Calculated properties

Within r²SCAN, a (21-30)-oriented surface of Hf9Mo4Ge (P6_3/mmc, #194) is found to have a surface energy of 2.25 J/m2.
Within r²SCAN, Y2Co3Ni (R-3m, #166) is found to have a magnetic moment of 0.52 μB/atom.
Within r2SCAN+rVV10, Cs2Sr3Ti4O11F2 (Amm2, #38) is found to have a shear modulus of 40 GPa and a Young's modulus of 102 GPa.
Within r2SCAN+rVV10, HfTe (R-3m) is found to have a formation energy of -0.43 eV/atom.
Within r²SCAN, TiNbIr3 (I4mm) is found to have a density of 15.68 g/cm³, an energy above competing phases of 204 meV/atom, a cohesive energy of 7.06 eV/atom and a states at Fermi level of 0.52 per eV per atom.
VRh4Zn3 (Im-3m, #229) was studied in r²SCAN (remark: the magnetic order is undecided), where its magnetic moment equals 0.07 μB/atom.
Within r²SCAN, Sr3Si2C12 (P-6m2, #187) is found to have a density of 3.35 g/cm³, an energy above competing phases of 15 meV/atom, a cohesive energy of 6.39 eV/atom and a states at Fermi level of 0.28 per eV per atom.
When Bi2O3 (P-421c) is measured, the density is 9.14 g/cm³ (β, tetragonal). When Bi2O3 (P21/c) is measured, the cohesive energy is 1735.6 kJ/mol (298.15 K, enthalpy of atomisation at 298 K). Within r2SCAN+rVV10, Bi2O3 (bismuth trioxide) (P-42_1c, #114) is found to have a density of 9.25 g/cm³, an energy above competing phases of 13 meV/atom and a cohesive energy of 4.06 eV/atom.
Within HSE06, LiCa2ZnAsTe2 (R3m, #160) is found to have a volume of 25.8 Å³/atom.
ordered AlSb0.25As0.75 (P6_3mc, #186) was studied in r2SCAN+rVV10, where its magnetic moment equals 0.00 μB/atom.
Within r²SCAN, Tl2WO6 (Aea2, #41) is found to have a formation energy of -1.42 eV/atom.
Zn5InGaO8 (P2_1/m, #11) was studied in r²SCAN, where its calculated band gap equals 1.51 eV.
Within r²SCAN, Ca2LaPI4 (P3m1, #156) is found to have a bulk modulus of 13 GPa.
Within r²SCAN, CaYScO4 (Pnma, #62) is found to have a formation energy of -3.66 eV/atom.
Within HSE06, Lu3Sc2Ga3O12 garnet is found to have a calculated band gap of 5.54 eV.
Within the study of a defect in HSE06 (with r2SCAN's lattice and size correction), a missing oxygen atom in SrZnO2 (strontium zinc oxide) (Pnma, #62) is found to have a distance of the anion vacancy's deepest level from a band edge, by HSE06 of 1.57 eV.